We ran DFT-PBEsol on interfacial H in the Mo(110)/Ta-TaN(0001) coincidence interface (Ta-terminated TaN, WC structure type) (one solute atom per 1.05 nm², matched at 15:14 surface cells, rotated by 0.4°, TaN strained by 1.4% and -0.7%) (remark: the same calculation in r2SCAN missed its lab check; an idealized interface, with no sites tried inside the TaN) and found that its Rice-Wang change in work of separation per solute atom, solute on the TaN fracture surface (negative if embrittling) is -1.12 eV.

When Si-doped wurtzite Al0.75Sc0.25N with Si on 6.25% of cation sites and charge-compensating vacancies on 2.08% of cation sites ((0001) film at +1% biaxial strain, one quasi-random Al32Sc12Si3N48 cell, single domain) is calculated with DFT-r2SCAN (remark: not checked against measurements), the e33 piezoelectric coefficient is 2.43 C/m², the e31 piezoelectric coefficient is -0.52 C/m², the e15 piezoelectric coefficient is -0.19 C/m² and the effective piezoelectric stress coefficient e31,f of a clamped film is -1.78 C/m².

We ran transition-state theory on HSE06-D3(BJ)//r2SCAN+rVV10 on the reaction N-H* + HfCp(NMe2)3 → N-Hf(C5H5)(NMe2)2* + HNMe2 (HfCp(NMe2)3 = (cyclopentadienyl)tris(dimethylamido)hafnium) at a full inhibitor layer of trichloro(propyl)silane (bound by Si(nPr)Cl3 + H* → SiC3H7Cl2* + HCl; 2.6 per nm²) on amorphous Si3N4 with surface densities of 4.3 NH2 and 4.3 NH per nm² (1.16 nm² cell, gas at 10 Pa) (remark: not checked against measurements; from a constrained structure, not a true saddle; its edge-sharing tetrahedra may be unusually reactive; one patch of a glass that a learned potential made; the final products' energy is unknown; the slab has a lower form; with estimated vibrations) and found that its log10(net TOF / s⁻¹) at 150 °C, without competing reactions is -36.5, its log10(net TOF / s⁻¹) at 250 °C, without competing reactions is -30.3 and its log10(net TOF / s⁻¹) at 350 °C, without competing reactions is -26.1.

When Ge (Fd-3m) is measured, the defect level above the valence band is 0.0104 eV (for B, acceptor, Ge site). When Ge (diamond, Fd-3m) is measured, the defect level above the valence band is 0.0104 eV (for B, acceptor). We ran HSE06 + a hydrogenic model with r2SCAN's band mass on B on a lattice site (BGe) in diamond-cubic germanium (remark: an unsure finite-size correction; spin-orbit coupling matters here, and is left out; this method missed its lab check) and found that its transition level ε(0/-) measured from the VBM is 0.01 eV and its transition level ε(0/-) measured down from the CBM is 0.75 eV.

When one impact of a neutral 25 eV He atom on bare W(100) (incident along the normal, on a line that passes 0.70 Å from W at the top and 1.64 Å from W 1.5 Å below the top, slab at 0 K) is calculated with r2SCAN molecular dynamics (remark: not checked against measurements; one trajectory, not a mean), the number of broken bonds remaining in the slab is 0.00.

We ran PBEsol (partly with r2SCAN force constants) + T-matrix and Boltzmann transport on a P atom occupying an As lattice site (PAs) in zinc-blende aluminium arsenide (neutral, 1e20 defects/cm³) (remark: the same calculation in r2SCAN missed its lab check) and found that its suppression of the phonon thermal conductivity at 300 K is 28 % and its extra thermal resistivity at T = 300 K is 5.5 m K/kW.

We ran transition-state theory on rev-vdW-DF2//r2SCAN+rVV10 on the reaction H2O(g) → OH* + H* (dissociative adsorption) at the two atoms of one dimer (bare Si and bare Si) on bare silicon (001) wafer surface, 2×1 reconstructed (2.36 nm² cell) (remark: r2SCAN+rVV10 missed its lab check on barriers) and found that its log10 of the rate constant in s⁻¹ from the adsorbed state at 1000 °C is 11.8.

We ran DFT-PBEsol on F segregated at the Σ3 (111)[1-10] symmetric tilt grain boundary in fcc Ir (one solute atom per 0.77 nm²) (remark: only its sign in r2SCAN was checked against measurements) and found that its ΔW_sep per solute atom (Rice-Wang), solute at the most stable site of either fracture surface, negative for embrittlement is -4.19 eV.

We ran DFT-r2SCAN on N on O's site in InGaZnO4 in P2/m (Ga and Zn ordered in rows, charge -1, Cs symmetry, local vibrational mode: the 2nd highest of 2) (remark: its lab check passed, but had no case like this; may lie within the host's longitudinal optical band) and found that its harmonic frequency ω is 709 1/cm.

When aqueous-phase scission of the titanium–oxygen bond in Ti(OH)2F-OTi(OH)3 (a molecular model for TiO2) by the F⁻ ion (3 further explicit waters, etchant at 1 mol/L, a path on which the metal first binds the new group) is calculated with LC-ωPBE-D3(BJ)/SMD//B3LYP-D4 (remark: this method missed its lab check; the metal has fewer neighbors than in many solids, so may react far more easily than its film; the metal may hold too few waters; ωB97M-V's barriers on metals are below measured ones; forms with a further bridge, which can be much lower, were left out), the Gibbs energy of activation at 25 °C taken as the largest increase from the reactants or any preceding minimum is 44.3 kJ mol⁻¹ and the log₁₀(k_TST/s⁻¹) per bond (25 °C, [etchant] = 1 M) is 5.0.

We ran HISS on a Si dangling bond (backed by three O) with added OH near the interface of SiO2 on Si(001) (3.1 Å into the amorphous SiO2 from interface 1) (remark: one site in one model; the site was built around H, so may be tight; a lower structure may be missing; not checked against measurements) and found that its dissociation energy into the defect plus a free OH radical (positive if bound), charge 0 conserved is 6.25 eV, its binding energy (positive if bound) relative to a free OH radical (Fermi level at the VBM of Si) is 5.82 eV, its binding energy (positive if bound) relative to a free OH radical (Fermi level at mid-gap of Si) is 6.25 eV and its binding energy (positive if bound) relative to a free OH radical (Fermi level at the CBM of Si) is 6.25 eV.

We ran PBEsol on rescaled r2SCAN geometries on an additional O atom in a-Ta2N (in one cell, at the most stable site, with nearby atoms Ta 2.07, Ta 2.11, Ta 2.12, Ta 2.14 Å away, without zero-point energy) (remark: not checked against measurements; the glass itself settled at a site, which makes this unsure; a learned potential made the glass) and found that its solution energy E_s per dissolved atom at the energetically preferred site, from O2 gas (spin S = 1) is -4.12 eV.

We ran optB88-vdW//rev-vdW-DF2 on CH3CHCH2 adsorbed on the Si-terminated NiSi2(111) surface (remark: the same calculation in rev-vdW-DF2 missed its lab check) and found that its chemisorption or physisorption energy (negative if bound) is -1.10 eV and its formation energy referenced to gas-phase CH4 and H2 is 1.70 eV.

When a surface Ta atom (bonded to 5 N, and to Cl of the adsorbate; 0.5 Å below the adsorbate-free surface's top heavy atom) beside reacted HCl (split into Cl (on Ta) and H (on Ta)) on clean (100) facet of the cubic polymorph of TaN (distorted structure) (coverage 0.65 per nm²) is calculated with RPBE ΔSCF on r2SCAN+rVV10 geometries (remark: its lab check passed, but had no case like this; the thin slab distorts; the surface is metastable, as it has a lower form; the slab is probably too thin, so it may be 0.4 eV off; other products may be lower), the XPS chemical shift of Ta 4f7/2 from the substrate component is 0.04 eV.

When an F atom (in F3S, which has no bond to the surface; bonded to S; one of 3 alike) of reacted SF6 (split into F3S (with no bond to the surface) and 3 × F (on Cu)) on Cu(111) (clean surface) (coverage 1.14 per nm²) is calculated with r2SCAN ΔSCF on r2SCAN+rVV10 geometries (remark: not checked against measurements; other products may be lower), the F 1s BE shift, initial-state part (adsorbate-free surface WF added, reference: F bonded to S in gas-phase SF6) is 0.63 eV.

When the etch step *ReF3 + *F → ReF4(g) (the Re is an adatom, and takes F from the terrace) on Re(0001) with 3.8×10¹⁴ F/cm² on its terrace (1.05 nm² cell) is calculated with RPBE//r2SCAN+rVV10 (remark: not checked against measurements), the ΔE_reaction (product adsorbed, most stable form found) is 0.04 eV.